DFT results

compound; system; method; remark; result
one Ne atom on free-standing monolayer 1T-HfS2 with one S vacancy in the upper face; activated complex for permeation; r2SCAN+rVV10; -; "largest displacement of an atom of the sheet 0.44 Å; deformation energy of the sheet 1.18 eV; net spin moment 0.00 μB"
one H2O molecule on free-standing graphene with a divacancy; dissociated and chemisorbed; r2SCAN+rVV10; "bonds of the sheet break open; one such state, which may not be the lowest"; "largest displacement of an atom of the sheet 0.62 Å; net spin moment 0.00 μB"